First-principles data

| Crystal | Space group | Case | Theory | Contribution of {122} to the surface area of the equilibrium crystal shape (ECS) [%] |
|---|---|---|---|---|
| KGa2TiSbO8 | P42/m | face: (1 2 2) | r2SCAN | 26 |